First-principles data

Ca₂Ge₃O₈ (C2/m) was studied in r2SCAN, where its net magnetization equals 0.00 μB per atom.
Mg₃Si₄O₁₂ (Cc) was studied in r2SCAN, where its net magnetization equals 0.00 μB per atom.
ZrHf₅N₆ (P3̄m1) was studied in r2SCAN, where its net magnetization equals 0.00 μB per atom.
Within r2SCAN, SnAl₂O₄ (Ama2) is found to have a net magnetization of 0.00 μB per atom.
Ga₂ZnTi (P4/mmm) was studied in r2SCAN+rVV10, where its net magnetization equals 0.00 μB per atom.
SnAc₂Te (P4/mmm) was studied in r2SCAN, where its net magnetization equals 0.00 μB per atom.
Pd3Pb (Pm-3m) was studied in r2SCAN, where its net magnetization equals 0.00 μB per atom.
Within r2SCAN, Pt₂PrSi (Pnma) (remark: 4f moments left out) is found to have a net magnetization of 0.00 μB per atom.
In₃MnBi₁₂O₂₈ (P1) was studied in r2SCANh (remark: the magnetic order is undecided), where its net magnetization equals 0.05 μB per atom.
Cu17Ag23 (P1) was studied in r2SCAN, where its net magnetization equals 0.00 μB per atom.
Within HSE06, sarcopside-type Fe₃P₂O₈ (remark: the magnetic order is undecided) is found to have a net magnetization of 0.31 μB per atom.
SnInAgSe₄ (I4̄) was studied in r2SCAN+rVV10, where its net magnetization equals 0.00 μB per atom.
Within HSE06, BaSb₂O₆ (P3̄1m) is found to have a net magnetization of 0.00 μB per atom.
Within r2SCAN, AcAu3Zn2 (Cmcm) is found to have a net magnetization of 0.00 μB per atom.
Rh₃Ge₇ (Im3̄m) was studied in r2SCAN, where its net magnetization equals 0.00 μB per atom.
Within r2SCAN, Zn₃Ti₂ (P4/m) is found to have a net magnetization of 0.00 μB per atom.
Within r2SCANh, Ga8Nb7PO32 (Cm) is found to have a net magnetization of 0.00 μB per atom.
Within r2SCAN, Ba8HfZr7O24 (I4/mmm) is found to have a net magnetization of 0.00 μB per atom.
Within r2SCANh, MgAg₃La₁₂Ge₄S₂₈ (P3) (remark: the magnetic order is undecided) is found to have a net magnetization of 0.02 μB per atom.
Within r2SCAN, Ti₃B₄ (Immm) is found to have a net magnetization of 0.00 μB per atom.
Zn₁₂Mg₃SrS₁₆ (I4̄3m) was studied in r2SCAN, where its net magnetization equals 0.00 μB per atom.
ZrIn₁₇Se₂₇ (P1) was studied in r2SCAN+rVV10, where its net magnetization equals 0.00 μB per atom.
Within r2SCAN, Sc₄SeS₄ (C2/m) is found to have a net magnetization of 0.00 μB per atom.
Within r2SCAN, Zr₁₆GeSi₇ (I422) is found to have a net magnetization of 0.00 μB per atom.
InZnAgSe₃ (Cm) was studied in HSE06, where its net magnetization equals 0.00 μB per atom.
Within r2SCAN+rVV10, TaSn₇Ag₁₆Te₁₆Se₈ (Pm) (remark: the magnetic order is undecided) is found to have a net magnetization of 0.00 μB per atom.
Within HSE06+D3, CdAsP (I2₁2₁2₁) is found to have a net magnetization of 0.00 μB per atom.
Within r2SCAN, spinel Al₂ZnS₄ is found to have a net magnetization of 0.00 μB per atom.
Within r2SCAN, InGd₃O (Pm3̄m) is found to have a net magnetization of 0.00 μB per atom.
TlLi₃Cl₆ (C2/m) was studied in r2SCAN, where its net magnetization equals 0.00 μB per atom.
Within HSEsol, WAl₁₂Sr₇O₂₄Se₂ (Cm) (remark: the magnetic order is undecided) is found to have a net magnetization of 0.09 μB per atom.
Gd2Zr2O7 (Fd-3m) was studied in HSE06, where its net magnetization equals 0.00 μB per atom.